DFT results

crystal & space group & theory & ε$_s$ \\
\hline
CdMg$_3$S$_3$Se & Cm & r²SCAN & 7.0 \\